Computed values

Within MGGAC, trigonal PSb2Y3 (space group P-3m1) is found to have a density of states N(E) averaged over approximately EF ± 0.2 eV of 0.102 states/eV per atom.

Within DFT (PBEsol), tetragonal FePdPt4 (space group P4/mmm) (↑↑ spin arrangement) is found to have an atomic volume of 14.4 A^3/atom.

tetragonal AuMnRh (space group P4/nmm) was studied in PBEsol+SOC, where its calculated band gap equals 0.00 eV.

Within SevenNet-0 (machine-learned potential), PtNiAl2 (space group Fm-3m) is found to have a c11 of 148.2 GPa, a c12 of 153.7 GPa and a c44 of 20.27 GPa.

Within r²SCAN+rVV10, orthorhombic IrTa (space group Cmcm) is found to have a density of states N(E) averaged over approximately EF ± 0.2 eV of 0.535 states/eV per atom and an average Fermi velocity of 3.780 10⁵ m/s.

Within hybrid DFT (HSE06), monoclinic Pb2SSnSrTe3 (space group Pm) is found to have an atomic volume of 33.5 A^3/atom.

C8H5BrN2O6 (space group P-1) was studied in r²SCAN+D3(BJ) (remark: doubtful), where its hole effective mass (harmonic mean over directions) equals 6.011 m_e.

rhombohedral MgPb3Se4 (space group R-3m) (+1.5% uniaxial deformation along [1-100], cell otherwise fixed) was studied in PET-OMAD-S (machine-learned potential), where its elastic strain energy equals 1.387 meV atom⁻¹ and its uniaxial normal stress (compression negative) equals 1.101 GPa.

Within SevenNet-0 (machine-learned potential), rhombohedral B6LaNi12 (space group R-3m) is found to have a c44 of 75.53 GPa, a polycrystalline Poisson's ratio ν (Hill average) of 0.320, an aggregate compressional wave velocity VP of 5.964 km/s, a speed of sound (shear waves, polycrystal) of 3.070 km/s and a Debye temperature from elastic constants of 470.4 K.

tetragonal Ag2CuFeO8P2 (space group P-4) was studied in DFT (PBEsol), where its G_VRH equals 10.06 GPa, its Young's modulus (Voigt–Reuss–Hill average) equals 28.54 GPa, its c11 equals 133.5 GPa, its c12 equals 127.1 GPa, its c13 equals 61.62 GPa and its c33 equals 38.74 GPa.

Within hybrid DFT (HSE06), tetragonal NSc2YZn (space group P4/mmm) is found to have a minimum optical phonon frequency ω_min at the Γ point (imaginary modes negative) of 99.76 cm-1.

LuNb2Al4 (space group I4/mmm) was studied in DFT (PBEsol) (remark: without LO-TO splitting), where its top zone-centre optical mode equals 398 cm-1.

tetragonal AgAsMnTe4Zn (space group I-4) was studied in DFT (r2SCAN), where its density ρ equals 5.316 g/cc, its ⟨dNN⟩ equals 2.701 Å, its cell parameter a equals 6.360 Å, its unit cell dimension c equals 12.56 Å and its average Zn-site bond length (4 nearest neighbors) equals 2.658 Å.

orthorhombic B2Mn2Sn (space group Cmmm) was studied in RPA@PBEsol (remark: doubtful: it includes the strain energy of another functional's geometry), where its enthalpy of formation equals -0.04 eV/atom.

monoclinic Ag2Au4Bi3 (space group C2/m) was studied in PET-OMAD-S (machine-learned potential), where its G_VRH equals 15.23 GPa, its Young's modulus (Voigt–Reuss–Hill average) equals 43.23 GPa, its polycrystalline Poisson's ratio ν (Hill average) equals 0.419, its aggregate compressional wave velocity VP equals 2.787 km/s, its speed of sound (shear waves, polycrystal) equals 1.041 km/s and its Debye temperature from elastic constants equals 126.7 K.

monoclinic As2BiGaSe2Te4 (space group Pm) was studied in B3LYP (remark: doubtful), where its calculated minimum direct band gap equals 0.694 eV.

tetragonal AlRh2W (space group P4/mmm) (-1% (100) biaxial strain) was studied in SCAN (remark: doubtful: the differences between the cells may be largely numerical noise or rounding), where its elastic strain energy equals 7.064 meV atom⁻¹.

orthorhombic Mo3S8Zr (space group Imm2) (+2% (010) biaxial strain, out-of-plane dimension fixed) was studied in DFT-LDA (remark: doubtful: the average over energy may be far from the value at the Fermi level itself, and can even change the other way), where its density of states N(E) averaged over approximately EF ± 0.4 eV equals 0.328 states/eV per atom.

monoclinic Ag2CdSSiTe3 (space group Cm) (Cm configuration, 67% heteroatomic pairs) was studied in DFT (PBEsol), where its atomic volume equals 28.0 A^3/atom.

Within r²SCAN+D3(BJ), monoclinic As (space group C2/m) is found to have a calculated band gap of 0.00 eV. Measurements on As (amorphous) find a band gap of 1.18 eV (300 K).

Within DFT (PBEsol), rhombohedral F6InRu (space group R-3m) (remark: not the ground state) is found to have an atomic volume of 15.3 A^3/atom.

Within PET-OMat-S (machine-learned potential), stannite-type CdCu2S4Sn is found to have an enthalpy of formation of -0.42 eV/atom.

Within hybrid DFT (HSE06), orthorhombic Cr2Pd3Pt3 (space group Fmmm) (remark: not the ground state; doubtful) is found to have an enthalpy of formation of -0.31 eV/atom.

monoclinic PtS6TiV (space group Cm) (-1% (010) biaxial strain) was studied in rev-vdW-DF2, where its maximum local spin moment equals 0.923 μ_B, its elastic strain energy equals 1.375 meV atom⁻¹ and its average of the two in-plane principal stresses (tension taken as positive) equals -1.047 GPa.

Within r²SCAN+rVV10, cubic AuCNi3 (space group Pm-3m) is found to have a density of states N(E) averaged over approximately EF ± 0.2 eV of 0.641 states/eV per atom, a degree of spin polarisation around EF of 15.63 % and a maximum local spin moment of 0.297 μ_B.

BeSiN2 (space group Pca21) was studied in PET-MAD-S 1.6 (machine-learned potential), where its enthalpy of formation equals -1.32 eV/atom.

hexagonal AuC2GeMo4 (space group P-6m2) (-2.4% uniaxial deformation along [11-20], cell otherwise fixed) was studied in HISS, where its density of states N(E) averaged over approximately EF ± 0.2 eV equals 0.368 states/eV per atom, its elastic strain energy equals 9.780 meV atom⁻¹ and its uniaxial normal stress (compression negative) equals -10.15 GPa.

Within MGGAC, orthorhombic Ag2CdCs2MgS4 (space group C222) is found to have a calculated minimum direct band gap of 3.008 eV.

Within DFT (r2SCAN), cubic CoFeTaTi (space group F-43m) (-3% (001) biaxial strain, out-of-plane dimension fixed) is found to have an average of the two in-plane principal stresses (tension taken as positive) of -14.90 GPa.

tetragonal GeK2MgS4 (space group I-42m) was studied in hybrid DFT (HSE06), where its atomic volume equals 24.3 A^3/atom.

tetragonal GeN4Sc2Zn (space group I-42m) was studied in DFT (PBEsol) (remark: without LO-TO splitting), where its top zone-centre optical mode equals 697 cm-1.

tetragonal Al2Cu4Ni (space group I4mm) was studied in optB86b-vdW (remark: doubtful: the cells may differ in a second way, such as a distortion that only some of them made, so their differences needn't come from the stated change), where its density of states N(E) averaged over approximately EF ± 0.2 eV equals 0.383 states/eV per atom.